[r2SCAN+rVV10] Ba3GaSb3 (space group Pnma): nearest neighbours (Ga–Sb) = 2.74 Å, nearest neighbours (Ba–Sb) = 3.37 Å
[r2SCAN+rVV10] monoclinic CaY3Sb4 (space group P2/c): nearest neighbours (Y–Sb) = 3.06 Å, nearest neighbours (Ca–Sb) = 3.15 Å
[r2SCAN meta-GGA] tetragonal TaPdAl2 (space group P4/mmm): nearest neighbours (Pd–Al) = 2.63 Å, nearest neighbours (Ta–Al) = 2.87 Å
[r2SCAN meta-GGA] tetragonal ZrCuGa2 (space group P4/mmm): nearest neighbours (Cu–Ga) = 2.82 Å, nearest neighbours (Zr–Ga) = 2.82 Å
[r2SCAN+rVV10] Na2LiI3 (space group Immm): nearest neighbours (Li–I) = 3.03 Å, nearest neighbours (Na–I) = 3.14 Å
[r2SCAN+rVV10] rhombohedral Cu3NpBr8 (space group R-3m): nearest neighbours (Cu–Br) = 2.51 Å, nearest neighbours (Np–Br) = 2.77 Å
[r2SCAN+rVV10] orthorhombic Cs3KI4 (space group Cmmm): nearest neighbours (K–I) = 3.62 Å, nearest neighbours (Cs–I) = 3.76 Å
[r2SCAN meta-GGA] monoclinic PrPm5N6 (space group C2/m): nearest neighbours (Pm–N) = 2.53 Å, nearest neighbours (Pr–N) = 2.58 Å
[r2SCAN+rVV10] Y5AsTe5 (space group C2/m): nearest neighbours (Y–As) = 2.86 Å, nearest neighbours (Y–Te) = 3.00 Å
[r2SCAN+rVV10] rhombohedral Cs3Rb3MgCl8 (space group R-3m): nearest neighbours (Mg–Cl) = 2.57 Å, nearest neighbours (Rb–Cl) = 3.21 Å, nearest neighbours (Cs–Cl) = 3.38 Å
[r2SCAN meta-GGA] hexagonal Sc2Zn3In3 (space group P-6m2): nearest neighbours (Sc–Zn) = 2.87 Å, nearest neighbours (Zn–In) = 2.95 Å, nearest neighbours (Sc–In) = 2.97 Å
[r2SCAN meta-GGA] monoclinic Y2AgZn2 (space group C2/m): nearest neighbours (Zn–Zn) = 2.48 Å, nearest neighbours (Ag–Zn) = 2.62 Å, nearest neighbours (Y–Zn) = 2.92 Å, nearest neighbours (Y–Ag) = 3.00 Å